Computed values

Al5P3As2 (C2, #5)
functional: LDA
calculated largest Eg near the Fermi energy: 1.479 eV
calculated energy gap between occupied and unoccupied states: 1.479 eV

rutile VO2 (P42/mnm, #136), point defect Br_{O}, on 1 of 16 sublattice sites
functional: HSE06
remark: doubtful: the cells may differ in a second way, such as a distortion that only some of them made, so their differences needn't come from the stated change
substitution energy E_sub: 1.67 eV

sodium lithium iodide Na3LiI4 (Cmmm, #65), point defect Pb_{Na} (site 2 of 2), on 1 of 12 sublattice sites
functional: HSE06
calculated largest Eg near the Fermi energy: 3.060 eV
calculated energy gap between occupied and unoccupied states: 1.197 eV
net spin magnetic moment per cell: 1 Bohr magnetons

Nb3Ru intermetallic, (010) surface slab, ~9 Å thick ({110} of the parent cubic lattice)
functional: PBEsol
a-axis lattice constant: 3.196 Å
cell parameter along the b axis: 9.079 Å
mean nearest-neighbour (NN) spacing: 2.687 Å
height difference Δz between the highest and lowest atoms: 6.763 Å

CaSO4 (I41/a, #88), point defect Sr_{Ca}, on 1 of 8 sublattice sites
functional: r2SCAN
a-axis lattice constant: 4.875 Å
lattice parameter c: 11.70 Å
average nearest-neighbor distance at the 8-coordinate dopant site: 2.567 Å
atomic volume change ΔΩ/Ω0: 1.644 %

BaMg2AgZn intermetallic (I4mm, #107), (100) facet, film thickness 6.8 Å
functional: r2SCAN+SOC
γ_surf: 0.69 J m⁻²

InNiO3 (R3c)
functional: PBEsol
remark: doubtful
E_f: -1.20 eV per atom

Nb2VSi2 (P4/mbm), (101) surface, 12.4 Å film
functional: r2SCAN
density of states within about 0.2 eV of the Fermi energy: 0.625 states/eV per atom

Pd5Ni4 intermetallic (Immm, #71)
functional: r2SCAN
density of states within about 0.4 eV of the Fermi energy: 0.929 states/eV per atom
spin polarisation of the electronic states near the Fermi level: -68.74 %
maximum local spin moment: 1.012 Bohr magnetons

Mo3Ir (Pm-3n), Ga substituting for Ir, 1 in 8
functional: HSE06
remark: doubtful: it includes the strain energy of another functional's geometry
substitution energy E_sub: -0.48 eV

lanthanum tin oxide La4Sn2O (I4/mmm, #139), (100) facet, film thickness 7.2 Å
functional: PBEsol
vacuum work function: 2.87 eV

Ir2CoAl4 intermetallic (R-3m, #166)
functional: mBEEF
density of states within about 0.4 eV of the Fermi energy: 0.500 states/eV per atom

Mo3S3SeTe2 (Cm, #8)
functional: rVV10
remark: without LO-TO splitting
highest phonon wavenumber at q = 0 (without LO–TO splitting): 391 cm-1

yttrium chromium carbide Y2Cr2C3 (C2/m, #12)
functional: LDA
density of states within about 0.4 eV of the Fermi energy: 0.623 states/eV per atom

nickel iron selenide NiFe2Se4 (C2/m, #12), (001) facet, film thickness 10.4 Å
functional: r2SCAN
remark: doubtful
density of states within about 0.2 eV of the Fermi energy: 0.635 states/eV per atom
spin polarisation of the electronic states near the Fermi level: -24.86 %
maximum local spin moment: 2.912 Bohr magnetons

Li2SrAg2P2 (R-3m), (10-11) surface, 7.4 Å film
functional: rev-vdW-DF2
remark: doubtful: it includes the strain energy of another functional's geometry
γ_surf: 1.11 J m⁻²